First-principles data

Crystal	Space group	Case	Functional	Remark	Result
gas-phase dissociation HfCpBr⁺ → HfCp⁺ + Br	-	-	ωB97M-V//ωB97X-D3(BJ)	not checked against measurements; a ground state's spin is unsure; spin-contaminated	energy change on dissociation at 0 K 4.19 eV
isolated AlN(11-20) slab of 10 cation planes built from the P6_3mc wurtzite phase	-	HF uptake: 1 per 27 Å² per face	r2SCAN+rVV10	not checked against measurements	cation sublattice layer spacing L1–L2 (L1 at the surface, both faces averaged) 1.457 Å; cation sublattice layer spacing L2–L3 (L1 at the surface, both faces averaged) 1.569 Å; cation sublattice layer spacing L3–L4 (L1 at the surface, both faces averaged) 1.547 Å; cation sublattice layer spacing L4–L5 (L1 at the surface, both faces averaged) 1.552 Å; cation sublattice layer spacing L5–L6 (L1 at the surface, both faces averaged) 1.550 Å
the gas-phase dissociation Si(nPr)Cl → SiCl + nPr	-	-	PBE0-D3(BJ)//ωB97X-D3(BJ)	not checked against measurements	bond dissociation energy at 0 K 2.86 eV
surface reaction IrCl(CO)3(ads) + AlH3(ads) → Ir(CO)3(ads) + AlH3Cl(ads) on Al/Ir-terminated IrAl(110)	-	-	harmonic transition-state theory on optB88-vdW//rev-vdW-DF2	the same calculation in rev-vdW-DF2 missed its lab check on barriers; a bond is so stretched that an adsorbate may be little more than its pieces; the path may rise further; the barrier may be far too high, as the path may not begin at the reactant's lowest pose; only an estimate, as no saddle converged	log₁₀(k1/s⁻¹), forward step, per site with θ = 1 for each adsorbed reactant, T = 200 °C 1.5; log₁₀(k1/s⁻¹), forward step, per site with θ = 1 for each adsorbed reactant, T = 300 °C 3.4; log₁₀(k1/s⁻¹), forward step, per site with θ = 1 for each adsorbed reactant, T = 400 °C 4.7; log10(k_rev/s⁻¹) at 300 °C, per site at unit coverages -6.7
V_O + 2 H near the amorphous SiO2/amorphous InGaZnO4 interface, model 2	-	0.5 Å from interface 2 on the amorphous SiO2 side	HISS	one site in one model; includes a wider rearrangement of the stack; not checked against measurements	total detachment energy of 2 H to free atoms at unchanged charge state +2 6.78 eV; binding energy of 2 H relative to free atoms (positive = bound), with the Fermi level at the conduction band minimum of amorphous InGaZnO4 6.20 eV
HfSiO4	I41/amd	vacancy of Hf next to a vacancy of O, charge -3, spin 1/2, about Cs symmetry, nucleus: O with 1 Si at 1.63 Å and 2 Hf at 2.19 to 2.28 Å, 1.63 Å from the atom with the most spin	HSE06	-	a_iso(¹⁷O) -79.2 MHz; axial component of the ¹⁷O hyperfine tensor, (A∥ − A_iso)/2 -14.9 MHz; Voronoi spin population of the atom 0.095 electrons; spin-up minus spin-down s occupation in the atom's PAW sphere 0.009 electrons; net p-electron spin within the atom's projector augmented-wave sphere 0.066 electrons
Mn at the Mo(110)/β-Si3N4(0001) coincidence interface	-	Γ = 1/1.05 atoms/nm², 15:2 interface supercell, twisted by 19.5°, Si3N4 lattice strained 3.6% and 1.5%	RPBE	not checked against measurements; an idealized interface, with no sites tried inside the Si3N4	solute binding energy at the most stable site relative to a substitutional site in bulk Mo, negative if bound -0.64 eV
sphalerite-structure AlN:(Zn,Mo) with 6.25 at.% Zn and 2.08 at.% Mo relative to all cations	-	no applied stress, one SQS realization with cell contents Al44Zn3MoN48	r2SCAN+rVV10	-	CN_eff(Al) 4.0; average bond length of Al 1.890 Å; CN_eff(Zn) 3.8; average bond length of Zn 2.011 Å; CN_eff(Mo) 4.0; average bond length of Mo 1.860 Å
CH2C(CH)OH adsorbate on Cu(111)	-	-	rev-vdW-DF2	-	q_Bader(ads) -0.58 e; adsorption-induced work function change at a coverage of one adsorbate per 0.9 nm² -0.50 eV; highest unscaled harmonic adsorbate frequency ω_max 3610 1/cm
MoO2Cl2 adsorbed on Si(100)-(2×1), with one NH2 and one H on each dimer, and every NH2 on the same side of the row	-	coverage 0.85 per nm², reacted: split into MoOCl2 (on N) and O (on Si), 1 Mo-O bond opened	HSE06-D3//r2SCAN+rVV10	not checked against measurements; other products may be lower	reactive adsorption energy from the gas (negative if exothermic) -2.93 eV
beta-Si3N4	P63/m	hydrogen interstitial, dopant-favourable growth limit, μ_H − μ_H(elemental) = -0.71 eV	r2SCAN with HSE06 band edges	a lower state may be missing; not checked against measurements	formation energy at the VBM for charge state +1 -0.70 eV; formation energy at the VBM for charge state -1 6.03 eV; energy of defect formation with the Fermi level at the gap centre 2.19 eV
BH3 adsorbate on Mo(111)	-	-	RPBE//rev-vdW-DF2	the same calculation in rev-vdW-DF2 missed its lab check	adsorption energy (negative values indicate binding) -2.29 eV
second intermediate in the aqueous cleavage of the Si-N bond of Si(OH)3-NHSiH3 (a cluster model of silicon nitride) by H2O2 (keeping its O-O bond)	-	3 further explicit waters, etchant at 1 mol/L, associative path; at this point: adduct	ωB97M-V/SMD//B3LYP-D4	-	Wiberg index of the scissile Si–N bond to the leaving group 0.40; partial charge on the central Si from IAO population analysis 1.85 e; partial charge on the leaving nitrogen from intrinsic atomic orbital analysis -0.94 e
a regular O atom near the interface of amorphous HfO2 on amorphous InGaZnO4	-	3.3 Å into the amorphous HfO2 from interface 2, total charge +1, reaction: O-H → H on another O, sought towards the channel's middle	HSE06	one path at one site in one model; the products have a lower arrangement; not checked against measurements	energy of the transition state relative to the final state 0.19 eV
the gas-phase reaction Pt(PMe3)4 → Pt(PMe3)3 + PMe3	-	-	ωB97M-V//PBE0-D3(BJ)	not checked against measurements	bond dissociation enthalpy at 298 K 105.1 kJ/mol; ΔG (298 K, 1 bar) 43 kJ/mol; ΔG (500 K, 1 bar) -1 kJ/mol; ΔG (700 K, 1 bar) -45 kJ/mol
AlMe2Cl adsorbed on GaAs(100)-(2×2), ending in As-S pairs	-	non-dissociative adsorption, θ = 0.78 nm⁻²	rev-vdW-DF2//r2SCAN+rVV10	not checked against measurements; counts from the monomer, though the vapour can be largely dimers	E_ads (negative for stable adsorption) -1.16 eV